First-principles data

crystal  case  functional  remark  Al 2p3/2 core-electron binding energy (CEBE) from the adsorbate-free substrate's vacuum level on a scale anchored to one measured line [eV]
a-Al2O3 with F coverage of 7.2 nm⁻²  surface Al atom (bonded to F and 3 O; 1.6 Å below the adsorbate-free surface's top heavy atom) beside intact adsorbed ClF3, adsorbed at an areal density of 0.90/nm²  HSE06 ΔSCF on r2SCAN+rVV10 geometries  its lab check passed, but had no case like this; one small patch, and a learned potential made the glass; the surface is metastable, as it has a lower form; partly dissociated, with a bond stretched by over 18%; its calibration, in a metal, may not carry over; a bond of the surface opens  81.10